DFT results

α-AlF3(01-12) at its fivefold site, top Al atom (originally bonded to 5 F) carrying 1 OiPr (the surface has 1 F fewer), 1.92 nm² cell by r²SCAN+rVV10 → atoms-in-molecules (AIM) Bader charge of Al 2.64 e, total Bader charge of the ligands -0.80 e, Al atom outward displacement 0.10 Å, bond length from the Al atom to its nearest bonded surface atom 1.76 Å, number of bonds still linking the Al atom to the surface 4